Computed values

| crystal | space group | case | method | remark | result | measured |
|---|---|---|---|---|---|---|
| D022 MoAl3 | - | -0.8% axial strain in the [110] direction | PBEsol | - | D(E) averaged from about 0.2 eV below to about 0.2 eV above EF 0.741 states/eV per atom; average Fermi velocity 3.233 10⁵ m/s; elastic strain energy 0.903 meV/atom; longitudinal stress in uniaxial tension (+) or compression (−) -2.413 GPa | - |
| ordered NbAs0.25P0.75 | Cm | (001) plane strained biaxially by +3% | LDA | - | maximum distance from P to its first-shell neighbors 2.560 Å; εzz (z normal to the (001) plane) -2.453 % | - |
| Cs3LuCl3Br3 | R3m | at 0.5 GPa | PBE0@PBE | - | computed direct gap Eg,dir 6.425 eV | - |
| InI3 | P21/c | -1.5% biaxial strain in the (001) plane | r2SCAN+D3(BJ) | - | elastic strain energy 0.855 meV/atom; mean in-plane stress σ∥ (positive = tensile) -0.202 GPa | - |
| paraelectric lithium metaniobate | - | - | PW91 | - | computed band gap 2.59 eV | LiNbO3 (trigonal, R3c): band gap = 4.0 eV |
| yttrium indate | R32 | - | PBEsol | - | density 6.143 g cm⁻³; mean nearest-neighbour distance 2.177 Å; cell parameter a 5.610 Å; c-axis length 14.98 Å; mean distance between the indium site and the 6 closest atoms 2.215 Å | - |
| polar orthorhombic zirconium(IV) oxide | - | - | PBE0@PBE | - | computed band gap 6.63 eV | ZrO2 (phase not stated): band gap = 5.8 eV (indirect) |
| HfZrN | Pm | - | LAK | doubtful: it includes the strain energy of another functional's geometry | heat of formation -1.30 eV atom⁻¹ | - |